Crystal  Space group  System  Theory  Remark  Result
Rb2CaZnF6  Fm-3m  -  DD-RSH-CAM  -  calculated min. direct gap 12.53 eV
monoclinic Y₂MoWO₈  #5  -  LDA  doubtful: it includes the strain energy of another functional's geometry  ΔE_f -3.08 eV per atom
trigonal B₃As₂Sb  #156  -2.25% biaxial strain in the (10-10) plane  PBEsol  -  lowest zone-centre optic mode frequency (negative when imaginary) 95.52 1/cm; Tr(κ_L)/3 at 300 K 331.8 W m⁻¹ K⁻¹; lattice thermal conductivity perpendicular to the c axis at 300 K 403.6 W m⁻¹ K⁻¹; κ_L along the c axis at 300 K 188.1 W m⁻¹ K⁻¹; isotopically pure lattice thermal conductivity κ_pure at 300 K, averaged over x, y and z 385.7 W m⁻¹ K⁻¹
rhombohedral Cs₃Ga₃SbAs₂H₃  #146  -  PBEsol  -  compression modulus 31 GPa